Calculated properties

compound, space group, case, method, remark, result
Ca2RuIrGaSi, "Pmm2, no. 25", -, PET-MAD-S 1.6 (machine-learned potential), -, average volume per atom 20.8 Å^3/atom
MgAg2SnSe4, "I-42m, no. 121", -, DFT (r2SCAN), -, computed minimum direct band gap 0.468 eV
Hf2RhNi, "P4/mmm, no. 123", -, PET-OMat-S (machine-learned potential), -, formation energy -0.63 eV atom⁻¹
LiYSn2, "I4/mmm, no. 139", -, hybrid DFT (HSE06), -, density of states within about 0.2 eV of the Fermi energy 0.259 states/eV per atom; mean Fermi velocity ⟨v_F⟩ 7.436 10⁵ m/s
BaPdO3, "P63/mmc, no. 194", -, TASK, doubtful, orientationally averaged effective hole mass (harmonic average) 3.288 m_0
SrAuAs, "P-6m2, no. 187", -, RPA@r2SCAN, -, formation energy -0.95 eV atom⁻¹
Pd3Zn, "Pm-3m, no. 221", (001)-plane biaxial strain: +1.5%, DFT (r2SCAN), -, lowest optical-branch frequency at the BZ center (negative for an imaginary mode) 121.8 cm^-1
ordered Ga0.25Al0.75N, "R-3m, no. 166", (0001)-plane biaxial strain: -3%, HSE06+BSE, -, index of refraction at 589 nm (excitons included) 2.313